Computed values

formula & space group & case & experiment & theory & remark & result \\
\hline
Na$_{2}$Ba$_{2}$UO$_{2}$S$_{4}$ & P$\bar{1}$, #2 & point defect Va$_\text{O}$ & - & r²SCAN with HSE06 band edges & further charges may be stable & number of unpaired electrons per defect of charge +2 0.00; number of unpaired electrons per defect of charge +1 1; number of unpaired electrons per defect of charge 0 2 \\
α-alumina & R$\bar{3}$c, #167 & point defect Na$_\text{Al}$, under the most favorable growth conditions for the defect & - & r²SCAN with HSE06 band edges & further charges may be stable & defect formation energy ΔH$_{D}$,q (q = -1, E$_{F}$ = E$_{V}$) 6.09 eV; defect formation energy ΔH$_{D}$,q (q = -2, E$_{F}$ = E$_{V}$) 8.62 eV \\
gallium oxide (Ga$_{2}$O$_{3}$) & Pbcn, #60 & point defect S$_\text{O}$, 8d site (0.15, 0.39, 0.4) & - & r²SCAN with HSE06 band edges & further charges may be stable & ZPL (e⁻ capture at q = +2) 2.26 eV; structural relaxation energy after a defect of charge +2 captures an electron 2.44 eV; average phonon energy for electron capture in charge state +2 40 meV; Huang–Rhys factor S (lower bound, electron capture, q = +2) 61.9; classical ΔE$_{b}$ for nonradiative electron capture at charge +2 0.00 eV \\
ferroelectric barium aluminate & - & - & BaAl2O4 (hexagonal, P63): formation enthalpy -2324.2 kJ/mol (298 K) & DFT (r2SCAN) & - & ΔE$_{f}$ -3.33 eV per atom \\
Li$_{2}$TeCl$_{6}$ & P$\bar{3}$1m, #162 & - & - & r²SCAN+rVV10 & - & single-layer electron affinity 4.31 eV; vertical distance between the top and bottom atoms of a layer 2.85 Å; lattice strain on going from bulk to free-standing monolayer 0.0 %; basal spacing of the crystal 5.87 Å; min. interlayer contact length 3.71 Å \\
KLi4NbO5 & P-1 & interstitial H & - & hybrid DFT (HSE06) & further charges may be stable & (+/-) transition level above the valence band 3.96 eV; (+/-) transition level below the conduction band 1.64 eV \\
MgHgS$_{2}$ & Cm, #8 & (10$\bar{1}$) facet, outermost layer S, subsurface MgHgS, from the bulk band edges & - & DFT (r2SCAN) & - & E$_{vac}$ − E$_{VBM}$ 6.35 eV \\
MnInF$_{3}$ & P$\bar{1}$, #2 & (010) facet, outermost layer F, subsurface In & - & r²SCAN+U+rVV10 & - & local magnetic moment of the topmost Mn atoms 4.06 μB \\
Heusler Pd$_{2}$MnIn & - & point defect Va$_\text{Mn}^{×}$, manganese chemical potential at its upper limit & - & DFT (r2SCAN) & - & E$_{form}$ 1.50 eV \\
Sr$_{6}$ZrO$_{8}$ & Fm$\bar{3}$m, #225 & point defect O$_\text{i}$ & - & hybrid DFT (HSE06) & - & (+/0) donor level above the valence band 0.62 eV; (+/0) donor level below the conduction band 4.68 eV; (0/-) acceptor level above the valence band 3.16 eV; (0/-) acceptor level below the conduction band 2.14 eV; (-/2-) double acceptor level above the valence band 3.52 eV; (-/2-) double acceptor level below the conduction band 1.78 eV \\
ScCo$_{3}$Si$_{2}$ & P6/mmm, #191 & (11$\bar{2}$1) facet, outermost layer half a layer of Co, subsurface ScCo$_{2}$Si$_{2}$ & - & DFT (r2SCAN) & - & work function Φ 4.75 eV \\
Sr$_{2}$Mn$_{3}$Bi$_{2}$O$_{2}$ & I4/mmm, #139 & (110) facet, outermost layer MnO$_{2}$ (out of Mn$_{2}$O$_{2}$), subsurface Sr$_{2}$MnBi$_{2}$ & - & DFT (r2SCAN) & - & work function Φ 3.41 eV \\
Ag$_{2}$InGaSe$_{4}$ & I$\bar{4}$, #82 & (101) facet, outermost layer Se, subsurface In, from the bulk band edges & - & r²SCAN+rVV10 & - & E$_{vac}$ − E$_{VBM}$ 5.68 eV \\
Cu$_{2}$CdSiS$_{4}$ & Pmn2$_{1}$, #31 & - & - & DFT (r2SCAN) & - & ΔE$_{f}$ -0.64 eV per atom \\
Th2FeB10 & Pbam & (201) surface, ending in 2 B over B & - & DFT (r2SCAN) & - & work function Φ 3.80 eV \\
Zr$_{2}$Pt$_{2}$GaBi & I$\bar{4}$2d, #122 & point defect Va$_\text{Pt}$, under the most favorable growth conditions for the defect & - & r²SCAN with HSE06 band edges & further charges may be stable & defect formation enthalpy with the Fermi energy at midgap 1.57 eV \\
sodalite-type Mg$_{4}$P$_{6}$N$_{12}$S & - & point defect Va$_\text{S}$ & - & r²SCAN with HSE06 band edges & further charges may be stable & number of unpaired electrons per defect of charge +2 0.00; number of unpaired electrons per defect of charge +1 1; number of unpaired electrons per defect of charge 0 0.00; number of unpaired electrons per defect of charge -1 1; number of unpaired electrons per defect of charge -2 2 \\
C$_{14}$H$_{16}$CdN$_{2}$O$_{6}$S & C2/c, #15 & (001) facet, outermost layer H, subsurface 2 O, from the bulk band edges & - & r²SCAN+rVV10 & - & E$_{vac}$ − E$_{VBM}$ 6.11 eV \\
Gd$_{0.625}$Ca$_{0.375}$TiO$_{3}$ & Pnma, #62 & disordered solid solution & - & r²SCAN+U & - & volume per atom 11.6 Å³/atom \\
Mg$_{2}$Ti$_{3}$O$_{8}$ & P6$_{3}$mc, #186 & point defect Mn$_\text{Mg}$, 2b position, (x, y, z) = (1/3, 2/3, 0.39), growth chemical potentials giving the defect its lowest E$_{form}$ & - & r²SCAN with HSE06 band edges & further charges may be stable & defect formation enthalpy with the Fermi energy at midgap -1.69 eV \\
rock salt rubidium fluoride & - & (100) facet, outermost layer RbF, subsurface RbF & - & DFT (r2SCAN) & - & surface energy 0.19 J m-2 \\
alpha-pentatantalum trisilicide & - & dilute point defect B$_\text{Si}$ & - & DFT (r2SCAN) & - & heat of solution ΔH$_{sol}$ at the solubility limit 0.15 eV; relaxation volume ΔV$_{rel}$ -7.2 Å³ per solute atom \\
Sr$_{3}$O(CO$_{4}$) & I4/mcm, #140 & point defect Va$_\text{O}$, 16l site at (0.12, 0.62, 0.33) & - & DD-RSH-CAM & - & (2+/0) transition level above the valence band 4.79 eV; (2+/0) transition level below the conduction band 3.58 eV; (0/-) acceptor level above the valence band 7.03 eV; (0/-) acceptor level below the conduction band 1.34 eV; (-/2-) double acceptor level above the valence band 7.79 eV; (-/2-) double acceptor level below the conduction band 0.59 eV \\
CuAlGeS$_{4}$ & I$\bar{4}$, #82 & point defect Va$_\text{Ge}$, under the most favorable growth conditions for the defect & - & r²SCAN with HSE06 band edges & further charges may be stable & defect formation energy ΔH$_{D}$,q (q = -4, E$_{F}$ = E$_{V}$) 11.85 eV \\